Simulation summary

isolated neutral Y–Ru atom pair, lowest-energy electronic solution found, classical scattering integral over the repulsive part of the pair potential, Ru impact on Y at rest, energy as E_lab by scalar-relativistic r²SCAN (remark: not checked against measurements) -> cross-section for nuclear stopping at an energy of 214 eV 471 eV Å², cross-section for nuclear stopping at an energy of 641 eV 952 eV Å², cross-section for nuclear stopping at an energy of 2137 eV 1830 eV Å², cross-section for nuclear stopping at an energy of 6410 eV 2880 eV Å²
isolated neutral S–Te atom pair, lowest-energy electronic solution found, classical scattering integral over the repulsive part of the pair potential, Te impact on S at rest, energy as E_lab by scalar-relativistic r²SCAN (remark: not checked against measurements; the basis may hold a barely bound electron too tightly) -> cross-section for nuclear stopping at an energy of 14940 eV 3090 eV Å²
isolated neutral Rh–Ta atom pair, lowest-energy electronic solution found, classical scattering integral over the repulsive part of the pair potential, Ta impact on Rh at rest, energy as E_lab by scalar-relativistic r²SCAN (remark: not checked against measurements) -> cross-section for nuclear stopping at an energy of 276 eV 599 eV Å², cross-section for nuclear stopping at an energy of 828 eV 1230 eV Å², cross-section for nuclear stopping at an energy of 2758 eV 2460 eV Å², cross-section for nuclear stopping at an energy of 8275 eV 4180 eV Å²
isolated neutral Ga–Sb atom pair, lowest-energy electronic solution found, classical scattering integral over the repulsive part of the pair potential, Ga impact on Sb at rest, energy as E_lab by scalar-relativistic r²SCAN (remark: not checked against measurements) -> cross-section for nuclear stopping at an energy of 157 eV 325 eV Å², cross-section for nuclear stopping at an energy of 472 eV 630 eV Å², cross-section for nuclear stopping at an energy of 1573 eV 1180 eV Å², cross-section for nuclear stopping at an energy of 4718 eV 1850 eV Å²
isolated neutral Mg–Pd atom pair, lowest-energy electronic solution found, classical scattering integral over the repulsive part of the pair potential, Pd impact on Mg at rest, energy as E_lab by scalar-relativistic r²SCAN (remark: not checked against measurements) -> cross-section for nuclear stopping at an energy of 538 eV 578 eV Å², cross-section for nuclear stopping at an energy of 1614 eV 1040 eV Å², cross-section for nuclear stopping at an energy of 5379 eV 1720 eV Å², cross-section for nuclear stopping at an energy of 16136 eV 2450 eV Å²
an isolated pair of neutral Li and Ru atoms, lowest electronic state found, classical scattering by the repulsive part of the potential, Li striking Ru at rest, by laboratory energy by scalar-relativistic r²SCAN (remark: not checked against measurements) -> cross-section for nuclear stopping at an energy of 107 eV 24.3 eV Å², cross-section for nuclear stopping at an energy of 321 eV 38.8 eV Å², cross-section for nuclear stopping at an energy of 1069 eV 57.0 eV Å², cross-section for nuclear stopping at an energy of 3206 eV 66.5 eV Å²
isolated neutral Lu–Tl atom pair, lowest-energy electronic solution found, classical scattering integral over the repulsive part of the pair potential, Tl impact on Lu at rest, energy as E_lab by scalar-relativistic r²SCAN (remark: not checked against measurements) -> cross-section for nuclear stopping at an energy of 217 eV 623 eV Å², cross-section for nuclear stopping at an energy of 650 eV 1210 eV Å², cross-section for nuclear stopping at an energy of 2168 eV 2390 eV Å², cross-section for nuclear stopping at an energy of 6504 eV 4210 eV Å²
isolated neutral Na–Cs atom pair, lowest-energy electronic solution found, classical scattering integral over the repulsive part of the pair potential, Na impact on Cs at rest, energy as E_lab by scalar-relativistic r²SCAN (remark: not checked against measurements; the basis may hold a barely bound electron too tightly) -> cross-section for nuclear stopping at an energy of 3519 eV 467 eV Å²
isolated neutral Hg–Tl atom pair, lowest-energy electronic solution found, classical scattering integral over the repulsive part of the pair potential, Tl impact on Hg at rest, energy as E_lab by scalar-relativistic r²SCAN (remark: not checked against measurements) -> cross-section for nuclear stopping at an energy of 202 eV 636 eV Å², cross-section for nuclear stopping at an energy of 606 eV 1270 eV Å², cross-section for nuclear stopping at an energy of 2019 eV 2480 eV Å², cross-section for nuclear stopping at an energy of 6057 eV 4280 eV Å²
an isolated pair of neutral H and Li atoms, lowest electronic state found, classical scattering by the repulsive part of the potential, H striking Li at rest, by laboratory energy by scalar-relativistic r²SCAN (remark: not checked against measurements) -> cross-section for nuclear stopping at an energy of 115 eV 5.43 eV Å², cross-section for nuclear stopping at an energy of 344 eV 4.34 eV Å²
an isolated pair of neutral He and Li atoms, lowest electronic state found, classical scattering by the repulsive part of the potential, Li striking He at rest, by laboratory energy by scalar-relativistic r²SCAN (remark: not checked against measurements) -> cross-section for nuclear stopping at an energy of 273 eV 58.7 eV Å², cross-section for nuclear stopping at an energy of 820 eV 52.3 eV Å², cross-section for nuclear stopping at an energy of 2734 eV 36.8 eV Å²
isolated neutral Y–Pb atom pair, lowest-energy electronic solution found, classical scattering integral over the repulsive part of the pair potential, Y impact on Pb at rest, energy as E_lab by scalar-relativistic r²SCAN (remark: not checked against measurements) -> cross-section for nuclear stopping at an energy of 143 eV 348 eV Å², cross-section for nuclear stopping at an energy of 429 eV 656 eV Å², cross-section for nuclear stopping at an energy of 1429 eV 1240 eV Å², cross-section for nuclear stopping at an energy of 4287 eV 2040 eV Å²
isolated neutral Al–Cl atom pair, lowest-energy electronic solution found, classical scattering integral over the repulsive part of the pair potential, Al impact on Cl at rest, energy as E_lab by scalar-relativistic r²SCAN (remark: not checked against measurements) -> cross-section for nuclear stopping at an energy of 176 eV 262 eV Å², cross-section for nuclear stopping at an energy of 528 eV 410 eV Å², cross-section for nuclear stopping at an energy of 1761 eV 620 eV Å², cross-section for nuclear stopping at an energy of 5283 eV 759 eV Å²
isolated neutral Si–Au atom pair, lowest-energy electronic solution found, classical scattering integral over the repulsive part of the pair potential, Si impact on Au at rest, energy as E_lab by scalar-relativistic r²SCAN (remark: not checked against measurements) -> cross-section for nuclear stopping at an energy of 114 eV 99.6 eV Å², cross-section for nuclear stopping at an energy of 343 eV 189 eV Å², cross-section for nuclear stopping at an energy of 1143 eV 331 eV Å², cross-section for nuclear stopping at an energy of 3428 eV 503 eV Å²
an isolated pair of neutral O and Pd atoms, lowest electronic state found, classical scattering by the repulsive part of the potential, Pd striking O at rest, by laboratory energy by scalar-relativistic r²SCAN (remark: not checked against measurements) -> cross-section for nuclear stopping at an energy of 765 eV 455 eV Å², cross-section for nuclear stopping at an energy of 2295 eV 830 eV Å², cross-section for nuclear stopping at an energy of 7652 eV 1440 eV Å², cross-section for nuclear stopping at an energy of 22955 eV 1970 eV Å²
isolated neutral Cl–Mo atom pair, lowest-energy electronic solution found, classical scattering integral over the repulsive part of the pair potential, Mo impact on Cl at rest, energy as E_lab by scalar-relativistic r²SCAN (remark: not checked against measurements) -> cross-section for nuclear stopping at an energy of 371 eV 575 eV Å², cross-section for nuclear stopping at an energy of 1112 eV 1050 eV Å², cross-section for nuclear stopping at an energy of 3707 eV 1780 eV Å², cross-section for nuclear stopping at an energy of 11120 eV 2570 eV Å²
an isolated pair of neutral F and Cu atoms, lowest electronic state found, classical scattering by the repulsive part of the potential, Cu striking F at rest, by laboratory energy by scalar-relativistic r²SCAN (remark: not checked against measurements) -> cross-section for nuclear stopping at an energy of 434 eV 353 eV Å², cross-section for nuclear stopping at an energy of 1303 eV 611 eV Å², cross-section for nuclear stopping at an energy of 4345 eV 992 eV Å², cross-section for nuclear stopping at an energy of 13034 eV 1370 eV Å²
isolated neutral O–Cl atom pair, lowest-energy electronic solution found, classical scattering integral over the repulsive part of the pair potential, Cl impact on O at rest, energy as E_lab by scalar-relativistic r²SCAN (remark: not checked against measurements) -> cross-section for nuclear stopping at an energy of 322 eV 277 eV Å², cross-section for nuclear stopping at an energy of 965 eV 494 eV Å², cross-section for nuclear stopping at an energy of 3216 eV 696 eV Å², cross-section for nuclear stopping at an energy of 9647 eV 828 eV Å²
isolated neutral P–Ar atom pair, lowest-energy electronic solution found, classical scattering integral over the repulsive part of the pair potential, Ar impact on P at rest, energy as E_lab by scalar-relativistic r²SCAN (remark: not checked against measurements) -> cross-section for nuclear stopping at an energy of 229 eV 380 eV Å², cross-section for nuclear stopping at an energy of 687 eV 628 eV Å², cross-section for nuclear stopping at an energy of 2290 eV 897 eV Å², cross-section for nuclear stopping at an energy of 6869 eV 1150 eV Å²
isolated neutral Si–Sb atom pair, lowest-energy electronic solution found, classical scattering integral over the repulsive part of the pair potential, Sb impact on Si at rest, energy as E_lab by scalar-relativistic r²SCAN (remark: not checked against measurements) -> cross-section for nuclear stopping at an energy of 534 eV 652 eV Å², cross-section for nuclear stopping at an energy of 1601 eV 1170 eV Å², cross-section for nuclear stopping at an energy of 5335 eV 2020 eV Å²
isolated neutral Ti–Y atom pair, lowest-energy electronic solution found, classical scattering integral over the repulsive part of the pair potential, Ti impact on Y at rest, energy as E_lab by scalar-relativistic r²SCAN (remark: not checked against measurements) -> cross-section for nuclear stopping at an energy of 154 eV 280 eV Å², cross-section for nuclear stopping at an energy of 462 eV 518 eV Å², cross-section for nuclear stopping at an energy of 1538 eV 912 eV Å², cross-section for nuclear stopping at an energy of 4615 eV 1340 eV Å²
isolated neutral F–Al atom pair, lowest-energy electronic solution found, classical scattering integral over the repulsive part of the pair potential, Al impact on F at rest, energy as E_lab by scalar-relativistic r²SCAN (remark: not checked against measurements) -> cross-section for nuclear stopping at an energy of 242 eV 248 eV Å², cross-section for nuclear stopping at an energy of 726 eV 387 eV Å², cross-section for nuclear stopping at an energy of 2420 eV 533 eV Å², cross-section for nuclear stopping at an energy of 7261 eV 635 eV Å²
an isolated pair of neutral He and S atoms, lowest electronic state found, classical scattering by the repulsive part of the potential, S striking He at rest, by laboratory energy by scalar-relativistic r²SCAN (remark: not checked against measurements) -> cross-section for nuclear stopping at an energy of 901 eV 192 eV Å², cross-section for nuclear stopping at an energy of 2703 eV 277 eV Å², cross-section for nuclear stopping at an energy of 9010 eV 295 eV Å², cross-section for nuclear stopping at an energy of 27029 eV 255 eV Å²
an isolated pair of neutral K and Pb atoms, lowest electronic state found, classical scattering by the repulsive part of the potential, Pb striking K at rest, by laboratory energy by scalar-relativistic r²SCAN (remark: not checked against measurements) -> cross-section for nuclear stopping at an energy of 630 eV 846 eV Å², cross-section for nuclear stopping at an energy of 1890 eV 1520 eV Å², cross-section for nuclear stopping at an energy of 6299 eV 2690 eV Å², cross-section for nuclear stopping at an energy of 18898 eV 4150 eV Å²